Computed values

tetragonal Li3BiSe4 [I-42m, No. 121]; PET-OMat-S (machine-learned potential); enthalpy of formation: -0.69 eV atom⁻¹
orthorhombic Ti2Ga [Cmcm, No. 63]; r2SCAN; length of lattice vector a: 3.034 Å; length of lattice vector b: 13.97 Å; length of lattice vector c: 4.561 Å; mass per unit volume: 5.684 g/cm³; average nearest-neighbour interatomic distance: 2.727 Å
tetragonal RbSnTe2 [I4/mcm, No. 140]; HSE06; density of electronic states g(E) within roughly 0.2 eV on either side of the Fermi level: 0.261 states/eV per atom
monoclinic ordered Al0.625Ga0.375Sb0.5As0.5 [Cm, No. 8]; HSE06; enthalpy of formation: -0.21 eV atom⁻¹
NiSn [C2/m]; AM05 (remark: doubtful: it includes the strain energy of another functional's geometry); enthalpy of formation: -0.32 eV atom⁻¹; vs experimental value: NiSn (phase not stated): formation enthalpy -62.7 kJ/mol (298 K)
Pd4CuIn [F-43m]; MS-PBEl; density of electronic states g(E) within roughly 0.2 eV on either side of the Fermi level: 0.577 states/eV per atom
MgCoIrSn [F-43m]; WC; density of electronic states g(E) within roughly 0.2 eV on either side of the Fermi level: 0.509 states/eV per atom; mean Fermi speed: 3.520 10⁵ m/s; spin polarisation of the electronic states near the Fermi level: 35.55 %; max. atomic spin moment ms: 0.287 μ_B
K3O4F [I4/mmm]; PBEsol; mean atomic volume: 17.1 Å³ per atom
orthorhombic barium silicide; B3LYP; calculated E_gap: 1.81 eV; vs experimental value: band gap 1.3 eV (orthorhombic, BaSi2 type, 300 K, indirect; one of two listed values)
tetragonal InGaAlTe4 [P-4, No. 81], P-4 chemical order, 67% hetero-pairs; r2SCAN; calculated E_gap: 0.00 eV
cubic germanium diphosphide (GeP2) [Pa-3, No. 205]; SevenNet-0 (machine-learned potential); longitudinal acoustic velocity (polycrystalline average): 5.237 km/s; transverse acoustic velocity vT in polycrystalline form: 2.630 km/s; Debye temperature from elastic constants: 334.5 K
orthorhombic niobium digermanide (NbGe2) [Pnma, No. 62]; r2SCAN; Debye temperature from elastic constants: 437.6 K
monoclinic Cd6S2SeTe3 [Cm, No. 8]; PBEsol; mh* (harmonic average over directions): 0.122 m₀
rhombohedral CuSiAsS [R3m, No. 160]; RPA@r2SCAN; enthalpy of formation: -0.40 eV atom⁻¹
NbMoCo [Cm]; r2SCAN; shortest Mo–neighbor distance in the first coordination shell: 2.443 Å; longest Mo–neighbour distance in the first coordination sphere: 3.095 Å
trigonal Sn3S4Te2 [P3m1, No. 156]; r2SCAN+rVV10; density of electronic states g(E) within roughly 0.2 eV on either side of the Fermi level: 0.264 states/eV per atom
rhombohedral ZnMn2TiO6 [R3, No. 146], biaxially strained by +1.5% in the (0001) plane; PBEsol; mh* (harmonic average over directions): 1.449 m₀; max. atomic spin moment ms: 3.815 μ_B; energy difference ΔE with respect to the unstrained lattice: 4.736 meV atom⁻¹; mean in-plane stress σ∥ (positive = tensile): 5.065 GPa
rhombohedral Pb4CdS3Se2 [R3m, No. 160], biaxially strained by -0.75% in the (11-20) plane; AM05; calculated lowest direct bandgap: 0.535 eV
tetragonal AuCuSb2O2Se2 [P-4m2, No. 115]; r2SCAN; enthalpy of formation: -0.56 eV atom⁻¹
monoclinic Pb7S5Se2 [C2/m, No. 12]; HSE03+SOC; calculated E_gap: 0.20 eV
hexagonal HfSe [P63/mmc, No. 194]; r2SCAN; enthalpy of formation: -1.21 eV atom⁻¹
tetragonal V4Fe5Ga [P4/mmm, No. 123]; OFR2; enthalpy of formation: -0.19 eV atom⁻¹
Mo2Ru3 [P3m1], -0.75% uniaxial strain along [0001]; r2SCAN; length of lattice vector a: 2.751 Å; length of lattice vector c: 21.92 Å; mass per unit volume: 11.45 g/cm³; average nearest-neighbour interatomic distance: 2.672 Å; shortest Mo–neighbor distance in the first coordination shell: 2.663 Å; longest Mo–neighbour distance in the first coordination sphere: 2.922 Å
rhombohedral Ti2Co3Zn [R-3m, No. 166]; BEEF-vdW (remark: without LO-TO splitting); maximum zone-center phonon frequency (no LO-TO splitting): 399 cm^-1